First-principles data

r²SCAN predicts that MoPd3 (R-3m, no. 166) has a density of 11.49 g/cm³, an energy relative to the most stable decomposition products of 55 meV per atom, a cohesive energy of 4.50 eV/atom and a DOS(EF) of 1.18 per eV per atom.
r²SCAN predicts that Pd5GeSb (P4/mmm, no. 123) has a density of 10.62 g/cm³, an energy relative to the most stable decomposition products of 17 meV per atom, a cohesive energy of 4.30 eV/atom and a DOS(EF) of 0.38 per eV per atom.
r2SCAN+rVV10 gives Mg4CdTe5 (P3m1, no. 156) a density of 4.18 g/cm³, an energy relative to the most stable decomposition products of 1 meV per atom and a cohesive energy of 3.04 eV/atom.
r²SCAN predicts that α-MoB has a density of 8.61 g/cm³, an energy relative to the most stable decomposition products of -107 meV per atom, a cohesive energy of 6.44 eV/atom and a DOS(EF) of 0.31 per eV per atom. When it is measured, the density is 8.77 g/cm³ (α, tetragonal).
r2SCAN+U predicts that Li3CuO3 (P42/mnm) has a density of 3.29 g/cm³ and an energy relative to the most stable decomposition products of -32 meV per atom. Experimentally, it has a density of 3.17 g/cm³ (Li3AuO3 type, powder).
r²SCAN predicts that Mn3Pt12Ga (Im-3m) has a density of 17.88 g/cm³, an energy relative to the most stable decomposition products of 13 meV per atom, a cohesive energy of 5.54 eV/atom and a DOS(EF) of 0.77 per eV per atom.
HSE gives InAlO2 (R-3m, no. 166) a density of 6.19 g/cm³ and an energy relative to the most stable decomposition products of 89 meV per atom.
r²SCAN gives Cs2IrOCl5 (Cmcm, no. 63) a density of 4.17 g/cm³ and a cohesive energy of 3.40 eV/atom.
r2SCAN+rVV10 gives RbMg4P3 (P4/mmm, no. 123) a density of 2.39 g/cm³, an energy relative to the most stable decomposition products of 25 meV per atom and a cohesive energy of 3.13 eV/atom.
r²SCAN gives Y5Si3 (P6_3/mcm, no. 193) a density of 4.43 g/cm³, an energy relative to the most stable decomposition products of -54 meV per atom, a cohesive energy of 5.11 eV/atom and a DOS(EF) of 0.51 per eV per atom. Experimentally, it has a density of 4.46 g/cm³ (Mn5Si3 type).
r²SCAN predicts that Sc3Al5O12 (Ia-3d, no. 230) has a density of 3.86 g/cm³, an energy relative to the most stable decomposition products of 27 meV per atom and a cohesive energy of 6.69 eV/atom.
r²SCAN gives Pt5ZnP (P4/mmm, no. 123) a density of 16.96 g/cm³, an energy relative to the most stable decomposition products of -44 meV per atom, a cohesive energy of 5.22 eV/atom and a DOS(EF) of 0.40 per eV per atom.
r2SCAN+rVV10 gives B1 PbTe a density of 8.13 g/cm³, an energy relative to the most stable decomposition products of -282 meV per atom and a cohesive energy of 3.29 eV/atom. Experimentally, PbTe (Fm-3m) has a density of 8.164 g/cm³ (rock salt) and a cohesive energy of 465 kJ/mol (heats of formation).
r2SCAN+rVV10 gives Bi4Se5S (C2/m, no. 12) a density of 7.06 g/cm³, an energy relative to the most stable decomposition products of 87 meV per atom and a cohesive energy of 3.03 eV/atom.
r2SCAN+rVV10 predicts that CsAsOF4 (P2_1/c, no. 14) has a density of 4.42 g/cm³, an energy relative to the most stable decomposition products of -19 meV per atom and a cohesive energy of 3.96 eV/atom.
r²SCAN predicts that CoTi2Te4 (C2/m, no. 12) has a density of 6.64 g/cm³, an energy relative to the most stable decomposition products of 71 meV per atom, a cohesive energy of 3.95 eV/atom and a DOS(EF) of 0.54 per eV per atom.